DFT results

[r²SCAN] SrRh₃Ge₂ (P6/mmm): Bader volume averaged over Sr sites = 17.8 Å³, Bader volume averaged over Rh sites = 19.5 Å³, Bader volume averaged over Ge sites = 14.7 Å³
[r²SCAN] CoCuSb₂ (P-3m1): Bader volume averaged over Co sites = 12.7 Å³, Bader volume averaged over Cu sites = 13.4 Å³, Bader volume averaged over Sb sites = 22.6 Å³
[r²SCAN] TaCuAl (Amm2): Bader volume averaged over Ta sites = 17.2 Å³, Bader volume averaged over Cu sites = 15.5 Å³, Bader volume averaged over Al sites = 10.1 Å³
[r²SCAN+rVV10] RbSnP (P6₃mc): Bader volume averaged over Rb sites = 28.9 Å³, Bader volume averaged over Sn sites = 33.0 Å³, Bader volume averaged over P sites = 30.8 Å³
[r²SCAN] Y₂NiRhGa₄ (Amm2): Bader volume averaged over Y sites = 15.4 Å³, Bader volume averaged over Ni sites = 16.5 Å³, Bader volume averaged over Rh sites = 21.4 Å³, Bader volume averaged over Ga sites = 18.2 Å³
[r²SCAN] Zr₂Mn₂Si₂C (C2/m): Bader volume averaged over Zr sites = 13.6 Å³, Bader volume averaged over Mn sites = 11.8 Å³, Bader volume averaged over Si sites = 18.0 Å³, Bader volume averaged over C sites = 12.2 Å³
[r²SCAN+U] La₄NiCo₃O₁₂ (P-1): Bader volume averaged over La sites = 17.0 Å³, Bader volume averaged over Ni sites = 7.8 Å³, Bader volume averaged over Co sites = 7.0 Å³, Bader volume averaged over O sites = 11.1 Å³
[r²SCAN+rVV10] Ba₂AgGaS₄ (P2₁/c): Bader volume averaged over Ag sites = 21.6 Å³, Bader volume averaged over Ba sites = 26.2 Å³, Bader volume averaged over Ga sites = 12.4 Å³, Bader volume averaged over S sites = 29.3 Å³
[r²SCAN+rVV10] K2TlAs (P21/m): Bader volume averaged over K sites = 24.3 Å³, Bader volume averaged over Tl sites = 44.0 Å³, Bader volume averaged over As sites = 45.9 Å³
[r²SCAN+U+rVV10] RbCuCl₃ (C2/c): Bader volume averaged over Rb sites = 27.4 Å³, Bader volume averaged over Cu sites = 10.5 Å³, Bader volume averaged over Cl sites = 28.5 Å³
[r²SCAN] Zr6As2N (C2/m): Bader volume averaged over Zr sites = 17.8 Å³, Bader volume averaged over As sites = 24.1 Å³, Bader volume averaged over N sites = 12.5 Å³
[r²SCAN+U] La8CuMn7O24 (P4/mmm): Bader volume averaged over La sites = 17.8 Å³, Bader volume averaged over Cu sites = 7.8 Å³, Bader volume averaged over Mn sites = 6.8 Å³, Bader volume averaged over O sites = 11.5 Å³